hydroxylated monoclinic HfO$_2$(001) surface (7.6 bridging OH/nm²), Hf atom (bonded to 3 N and 2 C, and to 2 O of the surface) of intact adsorbed HfCp(NMe2)3, 0.95 nm⁻² coverage
functional: r2SCAN ΔSCF on r2SCAN+rVV10 geometries
remark: not checked against measurements; partly dissociated, with a bond stretched by over 18%; at best metastable, as a reacted form is lower; less sure for a transition metal in a compound
Hf 4f7/2 CLS (reference: Hf coordinated to 3 N and 5 C in a free CpHf(NMe2)3 molecule): 0.25 eV
initial-state part of the Hf 4f7/2 shift (relative to Hf bonded to 3 N and 5 C in gaseous HfCp(NMe2)3): 1.18 eV
final-state (screening) part of the Hf 4f7/2 shift (relative to Hf bonded to 3 N and 5 C in gaseous HfCp(NMe2)3): -0.93 eV